- KMnScF6 in P-31c, no. 163: r2SCAN+U absolute difference between majority- and minority-spin VBM energies 3.03 eV, onset of opposite-spin states above the bottom of the conduction band 0.34 eV
- Pt3Ga in P4/mbm: r²SCAN second-order elastic constant C11 338 GPa, second-order elastic constant C12 159 GPa, second-order elastic constant C13 198 GPa, second-order elastic constant C33 324 GPa, second-order elastic constant C44 81.3 GPa, second-order elastic constant C66 49.1 GPa
- TaV2Ga in P4/mmm: r2SCAN+SOC V orbital moment for magnetization along the c axis -0.075 μB, local orbital moment on V for spin quantisation along the a axis -0.061 μB
- Sn2VF6 in C2/m: r2SCAN+U+rVV10 shear modulus 16.7 GPa, E 42.9 GPa, ν 0.29, calculated density 5.08 g cm⁻³, incompressibility K 25.4 GPa, elastic anisotropy index Aᵁ 4.0
- Pt2AuAl2 in P4/mbm, no. 127: r²SCAN formation energy -0.84 eV/atom
- VPtSi in P63/mmc: r²SCAN max. atomic-sphere spin moment m_s 1.99 μB, average spin splitting in the highest 1 eV of occupied states 0.074 eV, mean spin splitting ⟨ΔE_s⟩ of the empty bands (lowest 1 eV) 0.12 eV, maximal spin polarization P of the charge current 0.0 %, stabilization energy of the best altermagnetic state over the best competing magnetic state 45 meV per magnetic atom
- copper germanium selenide in P31m, no. 157: r²SCAN closest Cu–Se contact distance 2.34 Å, closest Ge–Se contact distance 2.39 Å
- SrYPt2Ga2 in P-3m1, no. 164: r²SCAN product of resistivity and electron mean free path along the least favourable axis 30.1 ×10⁻¹⁶ Ω m²
- Rb2CeCu3F12 in Cm, no. 8: r2SCAN shifted to the HSE06 gap index of refraction at 589 nm for light polarized 45° from the c-axis 1.59, n_b(589 nm) 1.62, n(589 nm) at 12° from the a axis 1.63
- Sc2CoSb in P21/m, no. 11: r²SCAN average volume per atom 19.9 Å³ per atom
- BaRuGe2 in P21/m, no. 11: r²SCAN number of 5p electrons per barium atom in filled states 5.9, occupied Ba 5p band centre relative to E_F -13.18 eV, number of 4d electrons per ruthenium atom in filled states 7.6, occupied Ru 4d band centre relative to E_F -2.12 eV, number of 4s electrons per germanium atom in filled states 1.5, occupied Ge 4s band centre relative to E_F -8.41 eV
- SrAg4Si2 in Cmmm, no. 65: r²SCAN ħω_p 5.77 eV, v_F,rms 8.51 ×10⁵ m/s, λ × ρ_0 13.3 ×10⁻¹⁶ Ω m², plasma frequency along the direction where it is lowest 5.29 eV, ħω_p (max) 6.57 eV, product of bulk resistivity and mean free path (ρ_0λ) along the optimal axis 10.9 ×10⁻¹⁶ Ω m²